DFT results

According to r2SCAN, the 12 Zn atoms in amorphous phase of In-Ga-Zn-O with 4:1:1 cation stoichiometry (pristine structure from quench run 2) (remark: such values missed their lab check; a learned potential made the glass) has a site-averaged absolute value of C_Q for ⁶⁷Zn (all Zn sites) of 30.5 MHz, an average absolute ⁶⁷Zn NQCC (C_Q) across the 6 sites bonded to 4 O atoms of 28.0 MHz and an average absolute ⁶⁷Zn NQCC (C_Q) across the 3 sites bonded to 5 O atoms of 25.4 MHz.
At the LAK on r²SCAN geometries level, the 24 Zn atoms in amorphous InGaZnO4 of low density (4.75 g/cm³) (defect-free, quenched sample 8) (remark: such values missed their lab check; a learned potential made the glass) shows a site-averaged absolute value of C_Q for ⁶⁷Zn (all Zn sites) of 32.6 MHz, an average absolute ⁶⁷Zn NQCC (C_Q) across the 5 sites bonded to 3 O atoms of 50.5 MHz and an average absolute ⁶⁷Zn NQCC (C_Q) across the 17 sites bonded to 4 O atoms of 27.9 MHz.
According to HSE06 on r²SCAN geometries, amorphous In-Ga-Zn oxide (In:Ga:Zn = 3:1:2) (defect-free) (remark: such values missed their lab check; a learned potential made the glass) has a mean size of the quadrupole coupling C_Q of ⁶⁷Zn (highest of 7 quenched samples) of 24.6 MHz, a scatter (1σ) of the mean size of the quadrupole coupling C_Q of ⁶⁷Zn (over 7 quenched samples) of 1.9 MHz, a mean size of the quadrupole coupling C_Q of ⁷¹Ga (mean over 7 quenched samples) of 16.0 MHz, a mean size of the quadrupole coupling C_Q of ⁷¹Ga (lowest of 7 quenched samples) of 13.0 MHz, a mean size of the quadrupole coupling C_Q of ⁷¹Ga (highest of 7 quenched samples) of 18.4 MHz and a scatter (1σ) of the mean size of the quadrupole coupling C_Q of ⁷¹Ga (over 7 quenched samples) of 1.9 MHz.
At the HSE06 on r²SCAN geometries level, the 14 Zn atoms in amorphous phase of In-Ga-Zn-O with 3:1:1 cation stoichiometry (pristine structure from quench run 3) (remark: such values missed their lab check; a learned potential made the glass) shows a site-averaged absolute value of C_Q for ⁶⁷Zn (all Zn sites) of 25.8 MHz and an average absolute ⁶⁷Zn NQCC (C_Q) across the 12 sites bonded to 4 O atoms of 25.6 MHz.
According to r2SCAN, the 6 Zn atoms in amorphous phase of In-Ga-Zn-O with 10:1:1 cation stoichiometry (pristine structure from quench run 3) (remark: such values missed their lab check; a learned potential made the glass) has a site-averaged absolute value of C_Q for ⁶⁷Zn (all Zn sites) of 15.8 MHz, an average absolute ⁶⁷Zn NQCC (C_Q) across the 3 sites bonded to 4 O atoms of 18.8 MHz and an average absolute ⁶⁷Zn NQCC (C_Q) across the 3 sites bonded to 5 O atoms of 12.9 MHz.
At the LAK on r²SCAN geometries level, the 36 Zn atoms in amorphous In-Ga-Zn oxide (In:Ga:Zn = 1:1:2) (defect-free, quenched sample 4) (remark: such values missed their lab check; a learned potential made the glass) shows a site-averaged absolute value of C_Q for ⁶⁷Zn (all Zn sites) of 23.0 MHz, an average absolute ⁶⁷Zn NQCC (C_Q) across the 25 sites bonded to 4 O atoms of 22.6 MHz and an average absolute ⁶⁷Zn NQCC (C_Q) across the 9 sites bonded to 5 O atoms of 18.0 MHz.
At the LAK on r²SCAN geometries level, the 48 Zn atoms in amorphous phase of In-Ga-Zn-O with 1:1:4 cation stoichiometry (pristine structure from quench run 4) (remark: such values missed their lab check; a learned potential made the glass) shows a site-averaged absolute value of C_Q for ⁶⁷Zn (all Zn sites) of 21.8 MHz, an average absolute ⁶⁷Zn NQCC (C_Q) across the 42 sites bonded to 4 O atoms of 21.6 MHz and an average absolute ⁶⁷Zn NQCC (C_Q) across the 6 sites bonded to 5 O atoms of 23.1 MHz.
At the LAK on r²SCAN geometries level, the 24 Zn atoms in amorphous phase of In-Ga-Zn-O with 5:1:3 cation stoichiometry (pristine structure from quench run 4) (remark: such values missed their lab check; a learned potential made the glass) shows a site-averaged absolute value of C_Q for ⁶⁷Zn (all Zn sites) of 22.3 MHz, an average absolute ⁶⁷Zn NQCC (C_Q) across the 21 sites bonded to 4 O atoms of 22.2 MHz and an average absolute ⁶⁷Zn NQCC (C_Q) across the 3 sites bonded to 5 O atoms of 23.5 MHz.
According to LAK on r²SCAN geometries, the 42 Zn atoms in amorphous phase of In-Ga-Zn-O with 1:3:6 cation stoichiometry (pristine structure from quench run 4) (remark: such values missed their lab check; a learned potential made the glass) has a site-averaged absolute value of C_Q for ⁶⁷Zn (all Zn sites) of 23.2 MHz, an average absolute ⁶⁷Zn NQCC (C_Q) across the 33 sites bonded to 4 O atoms of 23.2 MHz and an average absolute ⁶⁷Zn NQCC (C_Q) across the 7 sites bonded to 5 O atoms of 19.3 MHz.
According to r2SCAN, the 12 Zn atoms in amorphous phase of In-Ga-Zn-O with 2:3:1 cation stoichiometry (pristine structure from quench run 1) (remark: such values missed their lab check; a learned potential made the glass) has a site-averaged absolute value of C_Q for ⁶⁷Zn (all Zn sites) of 21.5 MHz, an average absolute ⁶⁷Zn NQCC (C_Q) across the 5 sites bonded to 4 O atoms of 25.4 MHz and an average absolute ⁶⁷Zn NQCC (C_Q) across the 6 sites bonded to 5 O atoms of 18.2 MHz.
At the r²SCAN with semicore states level, the 24 Zn atoms in amorphous phase of In-Ga-Zn-O with 4:2:3 cation stoichiometry (pristine structure from quench run 2) (remark: such values missed their lab check; a learned potential made the glass) shows a site-averaged absolute value of C_Q for ⁶⁷Zn (all Zn sites) of 20.3 MHz, an average absolute ⁶⁷Zn NQCC (C_Q) across the 18 sites bonded to 4 O atoms of 22.8 MHz and an average absolute ⁶⁷Zn NQCC (C_Q) across the 6 sites bonded to 5 O atoms of 13.1 MHz.
At the HSE06 on r²SCAN geometries level, the 18 Zn atoms in amorphous phase of In-Ga-Zn-O with 2:1:1 cation stoichiometry (pristine structure from quench run 2) (remark: such values missed their lab check; a learned potential made the glass) shows a site-averaged absolute value of C_Q for ⁶⁷Zn (all Zn sites) of 24.8 MHz and an average absolute ⁶⁷Zn NQCC (C_Q) across the 13 sites bonded to 4 O atoms of 23.6 MHz.
At the HSE06 on r²SCAN geometries level, the 48 Zn atoms in amorphous Ga-Zn oxide (Ga:Zn = 1:2) (defect-free, quenched sample 1) (remark: such values missed their lab check; a learned potential made the glass) shows a site-averaged absolute value of C_Q for ⁶⁷Zn (all Zn sites) of 22.1 MHz, an average absolute ⁶⁷Zn NQCC (C_Q) across the 41 sites bonded to 4 O atoms of 21.6 MHz and an average absolute ⁶⁷Zn NQCC (C_Q) across the 6 sites bonded to 5 O atoms of 20.1 MHz.
According to r²SCAN with semicore states, the 24 Zn atoms in amorphous phase of In-Ga-Zn-O with 1:3:2 cation stoichiometry (pristine structure from quench run 2) (remark: such values missed their lab check; a learned potential made the glass) has a site-averaged absolute value of C_Q for ⁶⁷Zn (all Zn sites) of 22.9 MHz, an average absolute ⁶⁷Zn NQCC (C_Q) across the 19 sites bonded to 4 O atoms of 23.5 MHz and an average absolute ⁶⁷Zn NQCC (C_Q) across the 4 sites bonded to 5 O atoms of 23.2 MHz.
According to HSE06 on r²SCAN geometries, the 36 Zn atoms in amorphous phase of In-Ga-Zn-O with 5:1:6 cation stoichiometry (pristine structure from quench run 2) (remark: such values missed their lab check; a learned potential made the glass) has a site-averaged absolute value of C_Q for ⁶⁷Zn (all Zn sites) of 21.1 MHz, an average absolute ⁶⁷Zn NQCC (C_Q) across the 29 sites bonded to 4 O atoms of 22.0 MHz and an average absolute ⁶⁷Zn NQCC (C_Q) across the 7 sites bonded to 5 O atoms of 17.4 MHz.
According to LAK on r²SCAN geometries, the 60 Zn atoms in gallium zinc oxide (amorphous, 1 Ga per 5 Zn) (pristine structure from quench run 1) (remark: such values missed their lab check; a learned potential made the glass) has a site-averaged absolute value of C_Q for ⁶⁷Zn (all Zn sites) of 22.7 MHz, an average absolute ⁶⁷Zn NQCC (C_Q) across the 3 sites bonded to 3 O atoms of 52.4 MHz, an average absolute ⁶⁷Zn NQCC (C_Q) across the 54 sites bonded to 4 O atoms of 21.2 MHz and an average absolute ⁶⁷Zn NQCC (C_Q) across the 3 sites bonded to 5 O atoms of 20.5 MHz.
At the r²SCAN with semicore states level, the amorphous phase of In-Ga-Zn-O with 1:2:1 cation stoichiometry (defect-free) (remark: such values missed their lab check; a learned potential made the glass) shows a mean size of the quadrupole coupling C_Q of ⁶⁷Zn (highest of 4 quenched samples) of 25.8 MHz, a scatter (1σ) of the mean size of the quadrupole coupling C_Q of ⁶⁷Zn (over 4 quenched samples) of 1.6 MHz, a mean size of the quadrupole coupling C_Q of ⁷¹Ga (mean over 4 quenched samples) of 17.9 MHz, a mean size of the quadrupole coupling C_Q of ⁷¹Ga (lowest of 4 quenched samples) of 16.8 MHz, a mean size of the quadrupole coupling C_Q of ⁷¹Ga (highest of 4 quenched samples) of 18.8 MHz and a scatter (1σ) of the mean size of the quadrupole coupling C_Q of ⁷¹Ga (over 4 quenched samples) of 0.9 MHz.
At the r2SCAN level, the 14 Zn atoms in amorphous phase of In-Ga-Zn-O with 2:2:1 cation stoichiometry (pristine structure from quench run 2) (remark: such values missed their lab check; a learned potential made the glass) shows a site-averaged absolute value of C_Q for ⁶⁷Zn (all Zn sites) of 19.4 MHz, an average absolute ⁶⁷Zn NQCC (C_Q) across the 11 sites bonded to 4 O atoms of 21.3 MHz and an average absolute ⁶⁷Zn NQCC (C_Q) across the 3 sites bonded to 5 O atoms of 12.7 MHz.
At the r2SCAN level, the 12 Zn atoms in amorphous phase of In-Ga-Zn-O with 1:4:1 cation stoichiometry (pristine structure from quench run 2) (remark: such values missed their lab check; a learned potential made the glass) shows a site-averaged absolute value of C_Q for ⁶⁷Zn (all Zn sites) of 18.5 MHz, an average absolute ⁶⁷Zn NQCC (C_Q) across the 7 sites bonded to 4 O atoms of 21.9 MHz and an average absolute ⁶⁷Zn NQCC (C_Q) across the 5 sites bonded to 5 O atoms of 13.8 MHz.
According to r²SCAN with semicore states, the 12 Zn atoms in amorphous phase of In-Ga-Zn-O with 3:2:1 cation stoichiometry (pristine structure from quench run 1) (remark: such values missed their lab check; a learned potential made the glass) has a site-averaged absolute value of C_Q for ⁶⁷Zn (all Zn sites) of 21.9 MHz, an average absolute ⁶⁷Zn NQCC (C_Q) across the 8 sites bonded to 4 O atoms of 24.0 MHz and an average absolute ⁶⁷Zn NQCC (C_Q) across the 4 sites bonded to 5 O atoms of 17.8 MHz.
At the r2SCAN level, the 54 Zn atoms in amorphous In-Zn oxide (In:Zn = 1:3) (defect-free, quenched sample 2) (remark: such values missed their lab check; a learned potential made the glass) shows a site-averaged absolute value of C_Q for ⁶⁷Zn (all Zn sites) of 19.7 MHz, an average absolute ⁶⁷Zn NQCC (C_Q) across the 38 sites bonded to 4 O atoms of 19.1 MHz and an average absolute ⁶⁷Zn NQCC (C_Q) across the 15 sites bonded to 5 O atoms of 19.3 MHz.